orthorhombic Rh2Se3 (Pbcn) by r²SCAN => worst-axis ρ_0λ 408 ×10⁻¹⁶ Ω m²
orthorhombic PdYb (Pnma) by r²SCAN => worst-axis ρ_0λ 29.8 ×10⁻¹⁶ Ω m²
tetragonal PdNiNbTa (P4mm) by r²SCAN => worst-axis ρ_0λ 17.6 ×10⁻¹⁶ Ω m²
tetragonal CuNiSc2 (P4/mmm) by r²SCAN => worst-axis ρ_0λ 8.12 ×10⁻¹⁶ Ω m²